Simulation summary

| Formula | Space group | Case | Theory | Remark | Result |
|---|---|---|---|---|---|
| the aqueous cleavage of the Si-N bond of Si(NH2)2F-NHSiH3 (a cluster model of silicon nitride) by HF with H3O⁺ | - | 3 further explicit waters, etchant at 1 mol/L, its parts already together, associative path | PBE0-D3(BJ)/SMD//B3LYP-D4 | this method missed its lab check | Gibbs energy of the fourth transition state relative to the separated reactants (2 H transfers, 25 °C) -89.0 kJ/mol; Gibbs energy of the fourth intermediate relative to the separated reactants (adduct, 25 °C) -137.3 kJ/mol; Gibbs energy of the fifth transition state relative to the separated reactants (Si-N breaks, 25 °C) -107.3 kJ/mol; Gibbs energy of the product complex relative to the separated reactants (25 °C) -149.6 kJ/mol |
| Ga-substituted Si3Ge (P-4m2, 1.04% of Si atoms replaced, dopant density 3.8×10²⁰ cm⁻³) | - | ordered alloy, periodic array of neutral dopants, site beside 2 Si and 2 Ge, at the undoped r2SCAN lattice, site symmetry mm2, no spin-orbit coupling | r2SCAN meta-GGA | not checked against measurements; another form is close in energy, and other methods may prefer it | energy of the conduction valley at 0.33 of the way from Γ to Z relative to the band edge (undoped host) 0.189 eV; change on doping in the energy of the conduction valley at 0.33 of the way from Γ to Z relative to the band edge 0.000 eV |
| Al(N(CH3)2)(C2H5) adsorbed on Al-terminated Al3Ti(110) | - | - | rev-vdW-DF2 | - | C-N bond length within the adsorbate 1.48 Å |
| m-Hf0.5Zr0.5O2 (space group P21/c) with substitutional Gd at 12.5% and Ce at 6.25% of cation sites plus charge-compensating vacancies at 3.12% of O sites | - | stress-free, one quasi-random Hf13Zr13Gd4Ce2O62 cell | r²SCAN+rVV10 | - | effective coordination number of Ce 6.4; mean bond length of Ce 2.276 Å; effective coordination number of O 3.3; mean bond length of O 2.151 Å |
| formation of Ga(OH)3(H2O) and ZnF(OH)(H2O)2 from HF and Zn(OH)(OGa(OH)2(H2O))(H2O)2 in aqueous solution | - | undissociated molecules at 1 mol/L in pure water, no explicit solvent | r²SCAN-D4/SMD//B3LYP-D4 | checked against only a few measurements; the continuum hydrates HF too weakly | Gibbs energy of reaction at 25 °C 17.7 kJ/mol |
| rocksalt MgO with 2 Mg replaced by Be in a supercell of 16 formula units | - | one quasi-random cell, (111) film clamped to the lattice of TiN, space group P1, pseudocubic axes a ≤ b ≤ c | DFT-LDA | the same calculation in PBEsol on the r2SCAN+rVV10 structure missed its lab check | optical permittivity along a 3.15; optical permittivity along b 3.15; optical permittivity along c 3.17 |
| Al1 Pd1 | P213 | Pd_{Al} | r2SCAN meta-GGA | - | relaxation volume (128-site supercell) 3.2 Å³; Bader charge of the antisite Pd atom -0.50 e |
| OSG (SiCOH) with two methyl groups per three Si atoms (modeled as Si27C18O45H54) | - | one Kr atom, at one cell's lowest site, centred 2.77 Å from the nearest atom of the undisturbed glass, closest contact Kr to H 2.90 Å, at rest | r²SCAN+rVV10 | the glass is a bond-switching model | Bader charge of Kr 0.01 e; largest displacement of an atom of the glass 0.20 Å; strain energy of the glass 0.01 eV |
| titanium | P63/mmc | random substitution of titanium by aluminum, 6.2 per 100 lattice sites | DFT (PBEsol) | - | density of states at the Fermi level 0.95 states/(eV atom) |
| the reaction CH3CHC(O)CHC* + O* → CH3CC(O)CHC* + OH* on Ru(0001) | - | - | rev-vdW-DF2 | this method missed its lab check | activation barrier from the separately adsorbed reactants 1.80 eV |
| p(2×1)-O/Mo(110) (0.5 ML, threefold hollow) | - | N atom (in C2H6N; bonded to 2 C, and to 2 Mo of the surface) of reacted Hf(NMe2)4 (split into C6H18HfN3 (on Mo and O) and C2H6N (on Mo)), coverage 0.89 per nm² | r²SCAN+rVV10 | other products may be lower | shortest bond length N-C 1.46 Å; longest bond length N-C 1.47 Å; shortest bond length N-Mo (to the surface) 2.14 Å; longest bond length N-Mo (to the surface) 2.21 Å; height above the adsorbate-free surface's top heavy atom 0.7 Å |
| gaseous TiCl3 | - | - | ωB97M-V//PBE0-D3(BJ) | - | ground-state spin multiplicity 2 |